Calculated properties

Within HSE06, mercury zinc cadmium sulfide (Hg2ZnCdS4) (space group #8) (1:1 superlattice) is found to have a mean bond length at the Zn site for 4-fold coordination of 2.385 Å and a mean bond length at the Cd site for 4-fold coordination of 2.533 Å. Ca2ZnCdP2 (space group P2/m) (2 + 2 superlattice) was studied in HSE06, where its mean bond length at the Zn site for 4-fold coordination equals 2.618 Å and its mean bond length at the Cd site for 4-fold coordination equals 2.684 Å. Within PBEsol, zinc cadmium arsenide (ZnCdAs4) (space group #17) (2:2 superlattice) is found to have a mean bond length at the Zn site for 4-fold coordination of 2.537 Å. MgZnSbN3 (space group #8) (2:2 superlattice) was studied in HSE06, where its mean bond length at the Zn site for 4-fold coordination equals 2.075 Å and its mean bond length at the Mg site for 4-fold coordination equals 2.083 Å.